* amorphous gallium zinc oxide with an atomic Ga:Zn ratio of 2:1, O atom (neighbours Ga at 1.81 Å (which has 4 O), Ga at 1.81 Å (4 O); 2.63 Å from the defect) at an O vacancy with one H 3.4 Å away (charge +1; as H on metal; the missing O was bonded to 2 Ga and 1 Zn; the metals nearest to the vacant site are Ga at 1.7 Å, Ga at 2.0 Å, Zn at 2.1 Å, Ga at 3.3 Å and Zn at 3.4 Å): LAK ΔSCF on r2SCAN geometries (remark: not checked against measurements; a learned potential made the glass; without the cell's charged background, about 0.2 eV higher per unit of positive charge) core-level O 1s binding-energy shift (relative to its element's mean in the defect-free film) -0.71 eV
* SiO$_{2}$/Si(001), O atom (bonded to 2 Si at 1.62 Å with an angle of 131°; 3.7 Å from the defect's centre; 2.9 Å into the amorphous SiO2 from the interface) at a Si dangling bond (backed by three Si, a model of the Pb1 centre) with added F (charge 0; at the interface) in a stack: r2SCAN ΔSCF on HSE06 geometries (remark: atoms' shifts narrowly missed their lab check; one small model of the interface) core-level O 1s binding-energy shift (relative to the mean line inside the amorphous SiO2 without the defect) -0.29 eV
* amorphous indium gallium oxide with an atomic In:Ga ratio of 1:1, O atom (neighbours Ga at 1.90 Å (which has 4 O), In at 2.05 Å (5 O), In at 2.16 Å (5 O); 2.36 Å from the defect) at interstitial H (charge -1; as H on metal; nearest metals Ga at 1.7 Å, In at 1.9 Å, Ga at 2.9 Å, Ga at 3.0 Å and In at 3.5 Å): r2SCAN ΔSCF (remark: not checked against measurements; a learned potential made the glass; usually not the lowest form at this charge; without the cell's charged background, about 0.2 eV higher per unit of positive charge) core-level O 1s binding-energy shift (relative to its element's mean in the defect-free film) -0.60 eV
* GaN(1-100)–SiO$_{2}$ interface structure, O atom (bonded to 1 Si at 1.60 Å and 1 Ga at 1.84 Å with an angle of 124°; 3.5 Å from the defect's centre; 0.7 Å into the amorphous SiO2 from the interface) at an N vacancy with added 2 H (charge 0; spin moment 1 μB; 0.3 Å into the amorphous SiO2 from the interface) in a stack: PBEsol ΔSCF on HSE06 geometries (remark: atoms' shifts narrowly missed their lab check; one small model of the interface; the mean of any spin-split line; atoms move off their sites; a lower structure may be missing) core-level O 1s binding-energy shift (relative to the mean line inside the amorphous SiO2 without the defect) -1.30 eV